First-principles data

According to optB88-vdW, Mg2AuIn (space group P4/mmm, no. 123) has a formation energy per atom of -0.31 eV/atom.
At the GW (G0W0@PBE) level, Ba2BeN2 (space group I4/mmm, no. 139) (+0.75% [100] uniaxial strain) shows a theoretical E_gap of 1.57 eV.
At the HSE12s+SOC level, TaNbW8Mo2 (space group Cm) shows a theoretical E_gap of 0.00 eV.
At the DFT (LDA) level, Sn3Pb3S2Se4 (space group C2) (+0.5% biaxial strain in the (010) plane) shows a theoretical E_gap of 0.00 eV.
According to GLLB-SC, TiSiC2 (space group P-4m2, no. 115) (remark: doubtful) has a hole effective mass (harmonic mean over directions) of 1.774 m_0.
According to DFT (PBEsol), chalcopyrite AgAlS2 (space group I-42d, no. 122) (ε_biax = +2.4% in the (110) plane) has a strain-induced change in total energy of 8.210 meV atom⁻¹ and an average in-plane stress (σ_xx + σ_yy)/2 (tensile > 0) of 2.658 GPa.
According to DFT (LDA), CaO2 (space group C2/c) (-4.5% biaxial strain in the (001) plane) has a strain-induced change in total energy of 35.17 meV atom⁻¹ and an average in-plane stress (σ_xx + σ_yy)/2 (tensile > 0) of -11.45 GPa.
According to PET-OMat-S (machine-learned potential), Y2Fe2CSi2 (space group C2/m, no. 12) (under 1.5 GPa) (remark: without LO-TO splitting) has a maximum zone-center phonon frequency (no LO-TO splitting) of 871 cm⁻¹.